Calculated properties

We ran rev-vdW-DF2 on Rh(CH$_{2}$CHCH$_{2}$)(CO)$_{2}$* → Rh(CH$_{2}$CHCH$_{2}$)(CO)* + CO* on the (110) face of RhAl, Al/Rh-terminated, with 2.0 CH$_{3}$CH(CH$_{2}$)CH$_{3}$ nm⁻² preadsorbed (cell cross-section 1.01 nm^2) (remark: the layer rearranges into a higher form than its reference, and a lower one may exist) and found that its breaking Rh-C bond distance at the TS is 2.60 angstrom, its abs(ν$_{imag}$) at the TS, rigid slab is 81 cm-1, its net Bader charge of the adsorbate at the transition state is -0.77 e and its change in forward activation energy on including zero-point energy is 0.00 eV.

When the reaction Rh(acac)(cod)* + O* → Rh(acac)* + cyclo[CH(O)CH2CH2CHCHCH2CH2CH]* on Rh(211) precovered with 7.9 O per nm² (1.78 nm² cell, acac: acetylacetonate, cod: 1,5-cyclooctadiene) is calculated with rev-vdW-DF2 (remark: the barrier may be too high, as the path starts above the reactants' lowest state; the surface itself rearranges; the layer rearranges into a higher form than its reference, and a lower one may exist; the barrier may be too low, as DFT didn't follow the whole path; a lower path may have been missed; DFT didn't follow the whole path), the breaking Rh-C bond distance at the TS is 2.23 angstrom, the C···O distance in the TS geometry (bond making) is 2.10 angstrom, the abs(ν$_{imag}$) at the TS, rigid slab is 384 cm-1, the net Bader charge of the adsorbate at the transition state is -0.29 e and the change in forward activation energy on including zero-point energy is -0.11 eV.